Si, doped with 10^17.15 cm⁻³ Ga, grown at 600 °C by VASP (PBEsol with hybrid band edges) (remark: an upper limit) → log10 of the compensating charge density in e/cm³ 12
GaAs grown in a hydrogen ambient (10^−1 bar, 550 °C, anion share 0.5) with Cd at a doping level of 10^19.18 cm⁻³ and given a post-growth anneal at 450 °C by VASP (PBEsol) (remark: an upper limit) → log10 of the compensating charge density in e/cm³ 12
WSe2, doped with 10^20 cm⁻³ Nb, grown at 675 °C with anion share 0.6 and 10^−0.5 bar of hydrogen, annealed at 650 °C by HSE06 defect energies with mass action (remark: an upper limit) → log10 of the compensating charge density in e/cm³ 12
SnS grown in a hydrogen ambient (10^−2.5 bar, 400 °C, anion share 1) with Li at a doping level of 10^15.8 cm⁻³ and given a post-growth anneal at 275 °C by VASP (PBEsol with hybrid band edges) (remark: hydrogen from H2 or its compound with the anion, whichever gives it the lower chemical potential; an upper limit) → log10 of the compensating charge density in e/cm³ 12
Cu2O, doped with 10^19 cm⁻³ Li, grown at 630 °C with anion share 0.5 by VASP (PBEsol with hybrid band edges) → log10 of the compensating charge density in e/cm³ 17.96
GaSb doped to 10^18.1 cm⁻³ with beryllium and grown at 520 °C with the anion chemical potential a fraction 0.5 of the way from the anion-poor to the anion-rich limit by our DFT code (r²SCAN) (remark: an upper limit) → log10 of the compensating charge density in e/cm³ 12
crystal of germanium grown at 750 °C with gallium impurities at a density of 10^20.02 cm⁻³ by our DFT code (r²SCAN) (remark: an upper limit) → log10 of the compensating charge density in e/cm³ 12
ZnTe with 10% CdTe, doped with 10^16.67 cm⁻³ P, grown at 800 °C with anion share 0.38 by HSE (33% exact exchange) defect energies in mass action (remark: an upper limit) → log10 of the compensating charge density in e/cm³ 12
WS₂ doped to 10^20 cm⁻³ with niobium and grown at 1100 °C with the anion chemical potential a fraction 0.9 of the way from the anion-poor to the anion-rich limit by VASP (PBEsol) (remark: an upper limit) → log10 of the compensating charge density in e/cm³ 12
magnesium-doped CuGaO₂ with a dopant concentration of 10^20.63 cm⁻³, annealed at 775 °C after growth at 1100 °C, an anion share of 0.45, a copper share of 1 and a hydrogen partial pressure of 10^−2 bar by our DFT code (r²SCAN) (remark: hydrogen from H2 or its compound with the anion, whichever gives it the lower chemical potential) → log10 of the compensating charge density in e/cm³ 15.42
GaAs, doped with 10^18.1 cm⁻³ Zn, grown at 675 °C with anion share 0.5 by HSE (33% exact exchange) defect energies in mass action (remark: an upper limit) → log10 of the compensating charge density in e/cm³ 12
crystal of silicon grown at 1150 °C with boron impurities at a density of 10^18.6 cm⁻³ by our DFT code (r²SCAN) (remark: an upper limit) → log10 of the compensating charge density in e/cm³ 12
diamond (C) containing 10^18.5 B atoms/cm³ after growth at 1500 °C by VASP (PBEsol) (remark: an upper limit) → log10 of the compensating charge density in e/cm³ 12
Ge, doped with 10^20.22 cm⁻³ Al, grown at 900 °C by our DFT code (r²SCAN) (remark: an upper limit) → log10 of the compensating charge density in e/cm³ 12
CuGaO₂–CuAlO₂ alloy (25% CuAlO₂) doped with Mg to 10^16.7 cm⁻³, grown at 1100 °C, anion share 0.6, copper share 1 and a hydrogen partial pressure of 10^−2 bar, with a post-growth anneal at 775 °C by VASP (PBEsol with hybrid band edges) (remark: hydrogen from H2 or its compound with the anion, whichever gives it the lower chemical potential) → log10 of the compensating charge density in e/cm³ 18.2
GaAs doped to 10^19.5 cm⁻³ with beryllium and grown at 550 °C with the anion chemical potential a fraction 0.3 of the way from the anion-poor to the anion-rich limit by our DFT code (r²SCAN) (remark: an upper limit) → log10 of the compensating charge density in e/cm³ 12
silicon containing 10^19.1 boron atoms per cm³, grown in a 10^−2.5 bar hydrogen atmosphere at 1000 °C and then heat-treated at 400 °C by VASP (PBEsol with hybrid band edges) (remark: an upper limit) → log10 of the compensating charge density in e/cm³ 12
SiGe alloy (Ge fraction: 20%, dopant: Ga, doping level: 10^18.8/cm³, growth temperature: 600 °C) by VASP (PBEsol with hybrid band edges) (remark: an upper limit) → log10 of the compensating charge density in e/cm³ 12
GaP doped to 10^17.25 cm⁻³ with beryllium and grown at 850 °C with the anion chemical potential a fraction 0.2 of the way from the anion-poor to the anion-rich limit by VASP (PBEsol) (remark: an upper limit) → log10 of the compensating charge density in e/cm³ 12
InP doped to 10^17 cm⁻³ with magnesium and grown at 700 °C with the anion chemical potential a fraction 0.7 of the way from the anion-poor to the anion-rich limit by our DFT code (r²SCAN) (remark: an upper limit) → log10 of the compensating charge density in e/cm³ 12
InAs–GaAs alloy (47% GaAs) doped with Be to 10^19.3 cm⁻³ and grown at 500 °C at anion share 0.6 by our DFT code (r²SCAN) (remark: an upper limit) → log10 of the compensating charge density in e/cm³ 12
10^19.5 cm⁻³ Be-doped CuGaS₂ from growth at 600 °C, Cu share 1 and anion share 1 by our DFT code (r²SCAN) → log10 of the compensating charge density in e/cm³ 15.51, thermodynamic supersaturation -0.296 eV
10^16.6 cm⁻³ Mg-doped CuAlO₂ from growth at 880 °C, Cu share 1 and anion share 0.6 by VASP (PBEsol) → log10 of the compensating charge density in e/cm³ 13.98
ZnTe grown in a hydrogen ambient (10^−1 bar, 500 °C, anion share 0.23) with As at a doping level of 10^18.2 cm⁻³ and given a post-growth anneal at 250 °C by our DFT code (r²SCAN) (remark: an upper limit) → log10 of the compensating charge density in e/cm³ 12